Simulation summary

We ran transition-state theory on rev-vdW-DF2//r2SCAN+rVV10 on the reaction Ru(tmm)(CO)3 → Ru(tmm)(CO)2* + CO (Ru(tmm)(CO)3 = tricarbonyl(trimethylenemethane)ruthenium) on fluorine-functionalized amorphous HfO₂ at a coverage of 6.7 F/nm² (1.19 nm² cell, gas at 10 Pa) (remark: this method missed its lab check on sticking probabilities; one patch of a glass that a learned potential made; the slab has a lower form) and found that its Arrhenius Ea of the reaction from the adsorbed state at 250 °C is 1.69 eV, its lg(k/s⁻¹) for the reaction starting from the adsorbed state, 250 °C is -3.5, its log10 kr (reverse reaction, kr in s⁻¹) at 250 °C is 12.3 and its log10 of the reactive sticking coefficient at 250 °C is -14.5.